First-principles data

Formula	System	Functional	Net spin on all the Ge atoms [electrons]	Net spin on all the Mn atoms [electrons]	Net spin on all the Si atoms [electrons]
zinc-blende Si0.5Ge0.5	Mn at an interstitial site, ordered alloy, +2 charge state, S = 5/2, approximately T_d symmetry	PBEsol on HSE06 geometries	0.80	3.44	0.77